Computed values

Crystal; Space group; Method; net magnetic moment μ [μB per atom]
Ru5Co3PtNi; P4mm, tetragonal; DFT-LDA; 0.21